Computed values

- alpha-Al2O3, point defect Pb_Al, charge 0, spin 1/2, about C3 symmetry, nucleus: Al with 6 O at 1.88 to 1.96 Å, 2.96 Å from the atom with the most spin: PBEsol on HSE06 geometries aluminum-27 nuclear quadrupole coupling eQV_zz/h 1.96 MHz, Voronoi spin population of the atom -0.001 electrons
- AlN, C_N–B_Al pair, charge 0, spin 1/2, about C1 symmetry, nucleus: Al with 3 N at 1.87 to 1.88 Å and 1 C at 2.10 Å, 2.1 Å from the atom with the most spin: DD-PBE0 on HSE06 geometries aluminum-27 nuclear quadrupole coupling eQV_zz/h 10.7 MHz, Voronoi spin population of the atom 0.088 electrons